Task: estimate the hybrid DFT (HSE06) result for orthorhombic AlIrTa2O8 (Cmm2).
Answer: heat of formation -2.50 eV atom⁻¹